DFT results

r2SCAN-D4//ωB97X-D3(BJ) gives the gas-phase dissociation Si(CF3)Cl3 → SiCl3 + CF3 (remark: not checked against measurements) a ΔE_diss(0 K) of 3.29 eV.

B3LYP-D4/C-PCM gives the second TS on the Si-N cleavage pathway for the reaction between HF2⁻ and the silicon nitride model cluster Si(NHSiH3)F2-NHSiH3 (solvent: water) (3 further explicit waters, etchant at 1 mol/L, associative path; at this point: 2 H transfers) a distance between the central Si and the leaving N of 1.718 Å and a magnitude of the unstable-mode frequency of 866 cm^-1.

scalar-relativistic r2SCAN gives an isolated pair of neutral Br and Ag atoms (lowest electronic state found) an E_HOMO at R = 0.7 Å of -2.94 eV, an E_HOMO at R = 0.8 Å of -3.77 eV, an E_HOMO at R = 0.9 Å of -5.65 eV, an E_HOMO at R = 1 Å of -6.32 eV, an E_HOMO at R = 1.1 Å of -6.67 eV and an E_HOMO at R = 1.2 Å of -6.80 eV.

r2SCAN predicts that a Ga atom (bonded to 4 O at 1.83 to 1.87 Å) in InGaZnO4 in a low-density amorphous state at 4.75 g/cm³ (defect-free, quenched sample 8) (remark: such values missed their lab check; a learned potential made the glass) has a nuclear quadrupole coupling constant C_Q of ⁷¹Ga of 23.7 MHz and a quadrupolar asymmetry parameter η_Q of 0.53.

rev-vdW-DF2 predicts that an ordered monolayer of the carboxylic acid C11H5F17O2 (R-COOH → RCOO* + ½ H2, R = 1H,1H,2H,2H-perfluorodecyl) on unmodified ruthenium (0001) (remark: not checked against measurements; a small difference, which magnifies errors) has a ΔE_rxn per additional molecule for a coverage change from 2.27 to 2.65 nm⁻² (exothermic if negative) of -3.0 eV and a ΔE_rxn per additional molecule for a coverage change from 2.65 to 3.17 nm⁻² (exothermic if negative) of -1.8 eV.

r2SCAN+rVV10 on rev-vdW-DF2 geometries predicts that an ordered monolayer of the phosphonic acid C4H11O3P (R-PO(OH)2 → RPO3H* + ½ H2, R = butyl) on bare Co(0001) (3.81 molecules per nm², 1 per cell) (remark: this kind of calculation missed its lab check; such changes were mostly too negative) has a work-function modification Δϕ due to the coating of -1.59 eV.

RPBE on rescaled r2SCAN geometries gives (111) cleavage with Re replacing Cu atoms at the fracture plane in Cu (Fm-3m, no. 225) (4.52 Re per nm² or 1 per 4 primitive cells of the plane, neutral cell, cut between atomic planes 2.06 Å apart) (remark: not checked against measurements; may be of another magnetic state) a change in rigid work of separation per Re atom relative to the pure crystal of 0.60 eV, a peak cohesive stress in unrelaxed cleavage, approximated by the stress at r2SCAN's peak-stress opening of 21.0 GPa and a relative change in peak traction compared with the pure crystal, estimated at the r2SCAN peak opening of 21.2 %.

rev-vdW-DF2 gives the surface reaction cyclo[C(CHCH2)CHCHCHCH](ads) → cyclo[C(CHCH2)CCHCHCH](ads) + H(ads) on IrSi(011) (Si termination, b < a < c setting) a C-H bond length in the transition state (breaking bond) of 1.64 Å, a magnitude of the imaginary vibrational wavenumber at the saddle point, slab kept rigid of 848 cm^-1, a net QTAIM charge on the adsorbate in the transition state of -1.14 e and a ZPE correction to the forward barrier of -0.15 eV.